Calculated properties

orthorhombic GaS (Pnnm), (100) slab, 10.4 Å film by HISS → calculated bandgap energy 2.7 eV; vs lab value: bulk GaS (P63/mmc): band gap = 2.53 eV
trigonal HfPt$_{2}$SSe$_{5}$ (P3m1) by r2SCAN+D3(BJ) → lattice constant a 3.695 Å, length of lattice vector c 16.86 Å
MgV$_{5}$Ru$_{6}$, (001) film, about 13 Å thick ({110} on the underlying cubic axes) by PBEsol → lattice constant a 4.219 Å, lattice parameter b 5.969 Å, mean nearest-neighbor separation 2.515 Å, thickness between the outermost atoms 10.68 Å
trigonal AgCuAl$_{4}$ (P3m1), (11$\bar{2}$0) slab, 4.2 Å film by r2SCAN → z$_{max}$ − z$_{min}$ of the slab's atomic positions 2.866 Å, shortest interatomic distance 2.368 Å
RhCu2Al4 (Cmmm), neutral Al vacancy (12-fold site), 42-atom cell by r2SCAN → mean outward NN displacement Δr around the defect -0.041 Å, largest displacement magnitude among host-lattice atoms 0.095 Å
Hf2AlN (R-3m), (11-20) surface, 4.7 Å film by HSE06 (remark: doubtful: it includes the strain energy of another functional's geometry) → E$_{surf}$ 2.0 J/m²
YScAl2N4 (R3m), Sr substituting for Y, 1 in 4 by PBEsol → energy of substitution 3.9 eV
orthorhombic CsRbTlBi (Imm2), (010) slab, 12.5 Å film by r2SCAN → CBM depth below vacuum 1.6 eV
ZrNbMo (Imma) by r2SCAN+D3(BJ) → N(E) within ~0.4 eV of E$_{F}$ 1.020 states/eV per atom
rhombohedral Y$_{8}$C$_{3}$NS$_{4}$ (R$\bar{3}$m), Cl on the S site (Cl$_{S}$) (site 2 of 2), 1 in 8 by PBEsol → N(E) within ~0.4 eV of E$_{F}$ 0.182 states/eV per atom
Sc4Ru3Co (I4/mmm), (100) surface, 6.7 Å film by HSE06 (remark: doubtful: it includes the strain energy of another functional's geometry) → E$_{surf}$ 1.7 J/m²
monoclinic SnGe$_{2}$SiO$_{8}$ (P2/m) by r2SCAN → average ε$_{∞}$ 3.886, polarization-averaged long-wavelength refractive index 1.971